1. monoclinic Li7 Ni3 (C2/m, No. 12): DFT (PBEsol) formation energy 0.12 eV/atom
2. tetragonal C1 Ga2 S1 (I-42d, No. 122): DFT-LDA formation energy -0.17 eV/atom
3. cubic Al1 C2 Sn1 Zr6 (Fm-3m, No. 225): DFT (PBEsol) formation energy -0.61 eV/atom
4. tetragonal Cu3 Ta2 (P4/nmm, No. 129): SCAN (remark: doubtful: it includes the strain energy of another functional's geometry) formation energy 0.08 eV/atom
5. In2Ga2N3As (Pm): WC (remark: doubtful: it includes the strain energy of another functional's geometry) formation energy 0.10 eV/atom
6. Zr4InSiC2 (P-6m2): r2SCAN meta-GGA formation energy -0.87 eV/atom
7. cubic Bi2 O7 Si2 (Fd-3m, No. 227): r2SCAN meta-GGA formation energy -2.01 eV/atom
8. wurtzite-derived Mg<sub>2</sub>PN<sub>3</sub>: r2SCAN meta-GGA formation energy -1.19 eV/atom